## SiH$_3$N(CH$_3$)$_2$(ad) → SiH$_2$N(CH$_3$)$_2$(ad) + H(ad) on RuSi(110) (CsCl prototype, Ru/Si-terminated) with TMM precoverage 2.1 nm⁻², 0.97 nm² cell, tmm: trimethylenemethane
harmonic transition-state theory on r2SCAN+rVV10//rev-vdW-DF2 results
remark: the same calculation in rev-vdW-DF2 missed its lab check on clean surfaces' barriers; may be too fast, as any rise to the separated fragments isn't counted
log10 of the reactive uptake coefficient at 300 °C, excluding site blocking by the layer: 0.0

## amorphous In-Ga-Zn oxide (In:Ga:Zn = 3:2:1), O atom (neighbours Zn at 2.00 Å (which has 4 O), In at 2.08 Å (5 O), In at 2.23 Å (6 O), In at 2.27 Å (6 O)), defect-free, quenched sample 7, 1 eV broadening, energy scale calibrated to ZnO's measured peak
r2SCAN with half a core hole results
remark: not checked against measurements; a learned potential made the glass
absolute height of the 1st of 4 peaks in the oxygen K-edge absorption spectrum: 1.24 Mb
X-ray absorption cross-section σ at the 2nd of 4 O K-edge peaks: 0.82 Mb
O K-edge NEXAFS cross section at the 3rd of 4 maxima: 0.84 Mb
absolute height of the 4th of 4 oxygen K-edge XAS peaks: 0.53 Mb

## TiTaN$_2$ [#141], V_Ti–O complex, O next to 1 Ti and 2 Ta and 3 N
r2SCAN results
remark: the real crystal is probably full of vacancies, unlike this ideal one; rough, from a coarse k-mesh
defect relaxation volume: 4.7 Å3

## Si$_2$N$_2$O/Si(001) interface, Si dangling bond (backed by three Si, a centre of the Pb family) with added F near the interface, 0.9 Å into the Si from interface 1
r2SCAN results
remark: one site in one model; the site was built around H, so may be tight; a lower structure may be missing; not checked against measurements
binding energy referenced to interstitial fluorine 8.0 Å inside the silicon (positive when bound, Fermi level at the silicon valence band edge): 2.48 eV
energy released on capture of an interstitial F atom from 8.0 Å inside the Si with the Fermi level midway between the VBM and CBM of Si: 2.86 eV
fluorine binding energy relative to its interstitial position 8.0 Å into the silicon (Fermi energy at the conduction-band minimum of Si, positive if favourable): 2.85 eV

## gas-phase insertion reaction of SiF₂ with SiH₂I₂ giving SiH₂ISiF₂I
ωB97X-D3(BJ) results
entropy change from separated reactants to the transition state on the singlet potential energy surface at 298 K and 1 bar: -164.0 J/(mol K)
ΔZPVE from the separated reactants to the singlet TS: 4.0 kJ/mol

## gaseous InMe(NiPr2), name: (diisopropylamido)(methyl)indium
G0W0@ωB97X-D3(BJ)//ωB97X-D3(BJ) results
remark: not checked against measurements
binding energy of occupied level 13 counted down from the HOMO, degenerate levels counted once: 14.1 eV
binding energy of occupied level 14 counted down from the HOMO, degenerate levels counted once: 14.5 eV
binding energy of occupied level 15 counted down from the HOMO, degenerate levels counted once: 14.8 eV
binding energy of occupied level 16 counted down from the HOMO, degenerate levels counted once: 15.6 eV
binding energy of occupied level 17 counted down from the HOMO, degenerate levels counted once: 16.0 eV
binding energy of occupied level 18 counted down from the HOMO, degenerate levels counted once: 18.2 eV

## hydroxylated bixbyite Y2O3(111), with 3.1 bridging OH per nm², surface Y atom (bonded to 6 O, and to O of the adsorbate; 1.5 Å below the adsorbate-free surface's top heavy atom; one of 2 alike) beside reacted HCOOH (split into CHO2 (on Y) and H (on O)), coverage 0.52 per nm²
r2SCAN ΔSCF on r2SCAN+rVV10 geometries results
remark: its lab check passed, but had no case like this; other products may be lower; less sure for a transition metal in a compound
E$_B$(Y 3d5/2) − E$_B$(substrate Y 3d5/2): 0.53 eV
initial-state component of the Y 3d5/2 binding energy shift with respect to the substrate line: 0.53 eV
final-state term of ΔE$_B$(Y 3d5/2) relative to the substrate peak: 0.00 eV

## interstitial O near the interface of amorphous HfO2 on amorphous InGaZnO4, 0.0 Å into the amorphous HfO2 from interface 1, bonded to 2 O at charge +2, bonded to 1 Ga + 1 Hf + 1 Zn at charge -2
HISS results
remark: one site in one model; includes a wider rearrangement of the stack; the defect moves or rebonds away from this site; the same calculation in HSE06 missed its lab check
effective correlation energy U (negative for negative-U behavior), charge state 0: 2.36 eV

## amorphous InGaZnO_x (In/Ga/Zn molar ratio 2/1/2), In atom (bonded to 6 O; 3.03 Å from the defect) at interstitial H (charge -1; as a hydroxyl; nearest metals Zn at 2.6 Å, In at 2.6 Å, In at 2.9 Å, In at 2.9 Å and In at 3.0 Å)
LAK on r2SCAN geometries results
remark: such values missed their lab check, which had only other elements; a learned potential made the glass; it may ionize in a larger cell; metals trap two of the electrons, and in HSE06 such forms are almost never as stable as charge +1
C_Q (e²qQ/h) of ¹¹⁵In: 204 MHz

## gaseous SnCl3(hfac), name: trichloro(hexafluoroacetylacetonato)tin
ωB97M-V without VV10//ωB97X-D3(BJ) results
electric dipole moment: 2.99 D

## MoO$_2$Br$_2$* + H* → MoO$_2$Br* + HBr* over the Mo/Si-terminated (110) face of tetragonal MoSi$_2$
rev-vdW-DF2 results
remark: the saddle is mainly another motion than the bond's breaking
length of the breaking Mo-Br bond in the transition state: 4.29 angstrom
d(Br–H) at the transition state for the incipient bond: 1.49 angstrom
modulus of the imaginary harmonic frequency of the transition structure on a rigid slab: 410 cm^-1
net charge on the adsorbate at the saddle point (Bader partitioning): -0.94 e
ZPVE correction to the forward barrier height: -0.03 eV

## amorphous InGaZnO_x (In/Ga/Zn molar ratio 5/1/3), H atom (of a hydroxyl; nearest O at 0.978 and 1.81 Å; its O has Zn at 2.04 Å (which has 4 O), Zn at 2.04 Å (4 O), In at 2.26 Å (6 O)) at interstitial H (charge -1; as a hydroxyl; nearest metals Zn at 2.6 Å, In at 2.6 Å, Ga at 2.6 Å, Zn at 2.6 Å and Ga at 2.7 Å)
HSE06 on r2SCAN geometries results
remark: such values missed their lab check, which had only other elements; a learned potential made the glass; it may ionize in a larger cell; metals trap two of the electrons, and in HSE06 such forms are almost never as stable as charge +1; includes a lasting rearrangement of the glass
quadrupolar coupling C_Q(²H): 0.250 MHz
EFG asymmetry parameter η: 0.03

## Sr+Hf co-substituted rocksalt AlN (cation-site fractions: 12.5% Sr, 12.5% Hf), stress-free, one quasi-random Al36Sr6Hf6N48 cell
PBEsol results
remark: not checked against measurements
a: 4.337 angstrom

## reaction AlH3(N(CH3)3)* → AlH3* + N(CH3)3* on Al-terminated γ-TiAl(110) precovered with 3.7 N(CH3)2 per nm², 1.37 nm² cell
r2SCAN+rVV10//rev-vdW-DF2 results
remark: the same calculation in rev-vdW-DF2 missed its lab check on clean surfaces' barriers; the layer rearranges into a higher form than its reference, and a lower one may exist; an adsorbed state may be short-lived; the barrier may be far too high, as the path may not begin at the reactant's lowest pose; the barrier may be far too high, as the top wasn't joined to the reactant; no saddle, as the path falls straight to the products; the slab's lower magnetic state isn't used
proposed-path barrier height above the adsorbed initial state: 0.66 eV

## bixbyite diindium trioxide [#206], Hg incorporated on the In sublattice, on the In site with 6 O neighbours at a mean 2.19 Å, net spin 0 μB at charge +1 and 1 μB at charge 0
DD-r2SCAN + one-dimensional multiphonon theory with HSE06 coupling results
remark: a lower electronic state was found; from an extrapolated curve; other routes probably dominate; depends on where the coupling is taken; such values missed their lab check badly, and real capture can be far faster
electron-capture cross section of the +1 charge state at room temperature, direct multiphonon process: 2e-23 cm²

## ordered Hf$_{0.5}$Zr$_{0.5}$O$_2$ [#7], H–W defect pair (H$_{i}$–W$_{Hf}$), polar orthorhombic phase, Hf and Zr in alternate (001) planes, charge +1, spin 1, about C1 symmetry, nucleus: Hf with 7 O at 2.04 to 2.24 Å, 3.42 Å from the atom with the most spin
DD-PBE0 on HSE06 geometries results
spin-up minus spin-down electron count in the atom's Voronoi cell: 0.004 electrons